First-principles data

| Formula | Space group | Functional | CBM effective mass [mₑ] | experiment |
|---|---|---|---|---|
| Nb2O5 | Cm | r2SCAN+rVV10 | 2.76 | Nb2O5 (α): electron mass = 4 m_e (oxygen-deficient, n-type, Seebeck effect) |